Computed values

[DFT-r2SCAN] Y3NbO7 (C2221), at 300 K: wavenumber below which vibrational modes carry 50% of the heat current = 60 cm⁻¹, wavenumber below which vibrational modes carry 90% of the heat current = 243 cm⁻¹
[DFT-r2SCAN] CdThMo3O12 (P6_3/m), at 300 K: wavenumber below which vibrational modes carry 50% of the heat current = 39 cm⁻¹, wavenumber below which vibrational modes carry 90% of the heat current = 215 cm⁻¹
[r2SCAN+rVV10] SnS (P-1), at 300 K: wavenumber below which vibrational modes carry 50% of the heat current = 37 cm⁻¹, wavenumber below which vibrational modes carry 90% of the heat current = 179 cm⁻¹
[r2SCAN+rVV10] Ca2AsI (R-3m), at 300 K: wavenumber below which vibrational modes carry 50% of the heat current = 55 cm⁻¹, wavenumber below which vibrational modes carry 90% of the heat current = 167 cm⁻¹
[r2SCAN+rVV10] PdTi2S6 (P-1), at 600 K: wavenumber below which vibrational modes carry 50% of the heat current = 65 cm⁻¹, wavenumber below which vibrational modes carry 90% of the heat current = 204 cm⁻¹
[DFT-r2SCAN] Lu4Hf3O12 (P-1), at 300 K: wavenumber below which vibrational modes carry 50% of the heat current = 51 cm⁻¹, wavenumber below which vibrational modes carry 90% of the heat current = 142 cm⁻¹
[r2SCAN+rVV10] Sn3Se2S2 (C2/m), at 600 K: wavenumber below which vibrational modes carry 50% of the heat current = 35 cm⁻¹, wavenumber below which vibrational modes carry 90% of the heat current = 133 cm⁻¹
[r2SCAN+U] Sr3PbNiO6 (R-3c), at 300 K: wavenumber below which vibrational modes carry 50% of the heat current = 52 cm⁻¹, wavenumber below which vibrational modes carry 90% of the heat current = 161 cm⁻¹
[DFT-r2SCAN] CdSiP2 (I-42d), at 600 K: wavenumber below which vibrational modes carry 50% of the heat current = 37 cm⁻¹, wavenumber below which vibrational modes carry 90% of the heat current = 87 cm⁻¹
[DFT-r2SCAN] AgGa5Se8 (C2), at 600 K: wavenumber below which vibrational modes carry 50% of the heat current = 27 cm⁻¹, wavenumber below which vibrational modes carry 90% of the heat current = 72 cm⁻¹
[r2SCAN+U] MnAl2TiO6 (R3), at 300 K: wavenumber below which vibrational modes carry 50% of the heat current = 88 cm⁻¹, wavenumber below which vibrational modes carry 90% of the heat current = 209 cm⁻¹
[r2SCAN+U] Mg2TaMoO6 (R3), at 600 K: wavenumber below which vibrational modes carry 50% of the heat current = 68 cm⁻¹, wavenumber below which vibrational modes carry 90% of the heat current = 136 cm⁻¹
[DFT-r2SCAN] La3AlCrS7 (P21), at 300 K: wavenumber below which vibrational modes carry 50% of the heat current = 31 cm⁻¹, wavenumber below which vibrational modes carry 90% of the heat current = 79 cm⁻¹
[DFT-r2SCAN] NaCl-type HfC, at 600 K: wavenumber below which vibrational modes carry 50% of the heat current = 140 cm⁻¹, wavenumber below which vibrational modes carry 90% of the heat current = 199 cm⁻¹
[r2SCAN+rVV10] Cd2TeSe (R3m), at 300 K: wavenumber below which vibrational modes carry 50% of the heat current = 25 cm⁻¹, wavenumber below which vibrational modes carry 90% of the heat current = 67 cm⁻¹
[DFT-r2SCAN] AgCu4(AsO4)3 (C2/c), at 300 K: wavenumber below which vibrational modes carry 50% of the heat current = 40 cm⁻¹, wavenumber below which vibrational modes carry 90% of the heat current = 218 cm⁻¹
[DFT-r2SCAN] Sr2Ca2P2O (I4/mmm), at 300 K: wavenumber below which vibrational modes carry 50% of the heat current = 55 cm⁻¹, wavenumber below which vibrational modes carry 90% of the heat current = 236 cm⁻¹
[DFT-r2SCAN] YbAgO2 (R-3m), at 600 K: wavenumber below which vibrational modes carry 50% of the heat current = 73 cm⁻¹, wavenumber below which vibrational modes carry 90% of the heat current = 172 cm⁻¹
[DFT-r2SCAN] marcasite-type OsTe2, at 300 K: wavenumber below which vibrational modes carry 50% of the heat current = 83 cm⁻¹, wavenumber below which vibrational modes carry 90% of the heat current = 143 cm⁻¹
[r2SCAN+rVV10] Bi6WO12 (R-3), at 300 K: wavenumber below which vibrational modes carry 50% of the heat current = 36 cm⁻¹, wavenumber below which vibrational modes carry 90% of the heat current = 186 cm⁻¹
[DFT-r2SCAN] In3AlO6 (R-3), at 600 K: wavenumber below which vibrational modes carry 50% of the heat current = 61 cm⁻¹, wavenumber below which vibrational modes carry 90% of the heat current = 124 cm⁻¹
[DFT-r2SCAN] Ca2GaGeN (P2_1/m), at 600 K: wavenumber below which vibrational modes carry 50% of the heat current = 49 cm⁻¹, wavenumber below which vibrational modes carry 90% of the heat current = 120 cm⁻¹
[DFT-r2SCAN] SrB2O4 (P21/c), at 600 K: wavenumber below which vibrational modes carry 50% of the heat current = 91 cm⁻¹, wavenumber below which vibrational modes carry 90% of the heat current = 594 cm⁻¹
[DFT-r2SCAN] Ru2ZrGe (Fm-3m), at 600 K: wavenumber below which vibrational modes carry 50% of the heat current = 126 cm⁻¹, wavenumber below which vibrational modes carry 90% of the heat current = 201 cm⁻¹